Simulation summary

[GFN1-xTB (tight binding)] NbWSSe3 (space group No. 156), at 2 GPa: volume per atom = 17.2 Å3/atom
[PBEsol+D3] HgSb2Se2Cl2 (space group No. 12) (remark: doubtful: it includes the strain energy of another functional's geometry): formation energy = -0.44 eV per atom
[HSE06 hybrid DFT] In5AlAs6 (space group No. 156), ε_[1-100] = -0.75%, uniaxial: volume per atom = 27.4 Å3/atom
[HSE06 hybrid DFT] Ba2GeO4 (space group No. 139), in the unit cell of Ba2SnO4: calculated bandgap energy = 3.58 eV
[DFT-LDA] Zr2S4Br3Cl (space group P1): volume per atom = 23.6 Å3/atom
[SevenNet-0 (machine-learned potential)] Ti3MoC4 (space group No. 166): formation energy = -0.74 eV per atom
[r2SCAN meta-GGA] PdPb2 (space group No. 140): lowest Γ-point phonon frequency excluding acoustic modes (imaginary reported as negative) = 52.32 cm⁻¹
[SevenNet-0 (machine-learned potential)] Sr2Bi2O7 (space group Imma): formation energy = -1.75 eV per atom
[r²SCAN+D3(BJ)] Li2CdSiSeSTe2 (space group No. 8) (remark: doubtful): reciprocal of the direction-averaged inverse hole effective mass = 0.661 m_e
[DFT (PBEsol)] CoNiCu2 (space group I-4m2): longitudinal wave velocity of the polycrystalline aggregate = 5.668 km s⁻¹, polycrystalline shear wave velocity = 2.875 km s⁻¹, elastic Debye temperature θD = 433.5 K
[r2SCAN meta-GGA] Pb3SnS4 (space group No. 166), under biaxial strain of -1.2% in the (0001) plane: calculated bandgap energy = 0.18 eV
[r2SCAN meta-GGA] LaHg3Al (space group No. 107), +1% biaxial strain parallel to (001), zero out-of-plane strain: near-Fermi-level density of states (DOS, window half-width ≈ 0.2 eV) = 0.404 states/eV per atom, energy relative to the unstrained structure = 2.265 meV per atom, half-trace of the in-plane stress tensor (compression negative) = 1.448 GPa